Calculated properties

W2MoReSe8 [Pm, monoclinic], +2.4% axial strain along [100] at fixed cross-section; PBE+D3(BJ); average nearest-neighbor distance ⟨dNN⟩: 2.537 angstrom; d_min(Mo–first shell): 2.493 angstrom; distance from molybdenum to the furthest atom in its first coordination sphere: 2.862 angstrom